crystal; space group; system; functional; computed minimum direct band gap [eV]; expt.
rock-salt thallium monochloride; Fm-3m, cubic; lattice fixed to that of KCl; DFT-PBE; 2.325; unstrained TlCl (CsCl structure, Pm-3m): smallest direct gap = 3.41 eV (4.2 K, X6+ to X6-)
silver bismuth sulphide; R-3m, rhombohedral; uniaxially strained by +2.4% along [11-20]; DFT-PBE; 1.141; -
MgGeO2; Amm2, orthorhombic; at a pressure of 15 GPa; GLLB-SC; 2.251; -
ordered CdS0.5Se0.5; P-4m2, tetragonal; -; GW (G0W0 from PBE); 1.559; -